ZrPd2Si2 (space group Cmc21), (010) surface, 22.4 Å film by r2SCAN → E_surf 1.95 J m⁻²
LaGa2Al4 (space group Cmmm) by r²SCAN+SOC → average volume per atom 19.2 Å³ per atom